Calculated properties

r²SCAN predicts that an O atom (neighbours Ga at 1.90 Å (which has 5 O), Zn at 2.01 Å (5 O), In at 2.12 Å (6 O), Zn at 2.44 Å (4 O), In at 2.64 Å (6 O); 2.62 Å from the defect) at interstitial H (charge -1; as H on metal; nearest metals Zn at 1.6 Å, In at 2.1 Å, Zn at 2.8 Å, In at 3.0 Å and Ga at 3.3 Å) in non-crystalline InGaZnO$_4$ (remark: not checked against measurements; a learned potential made the glass; usually not the lowest form at this charge; without the cell's charged background, about 0.2 eV higher per unit of positive charge; with the core hole its sign may differ) has an initial-state O 1s core-level shift (CLS) from the mean O binding energy in the defect-free film of -0.32 eV and a change in the atom's initial-state O 1s binding energy on introducing the defect of 0.39 eV.
r²SCAN gives an O atom (of a hydroxyl; neighbours Ga at 1.90 Å (which has 4 O), Zn at 1.99 Å (4 O); H at 0.966 Å; 0.97 Å from the defect) at interstitial H (charge +1; as a hydroxyl; nearest metals Ga at 2.4 Å, Zn at 2.5 Å, Zn at 2.6 Å, Zn at 3.1 Å and Ga at 3.2 Å) in a-InGaZnO (In:Ga:Zn = 5:1:3) (remark: not checked against measurements; a learned potential made the glass; includes a lasting rearrangement of the glass; without the cell's charged background, about 0.2 eV higher per unit of positive charge; with the core hole its sign may differ) an initial-state O 1s core-level shift (CLS) from the mean O binding energy in the defect-free film of 0.91 eV and a change in the atom's initial-state O 1s binding energy on introducing the defect of 0.91 eV.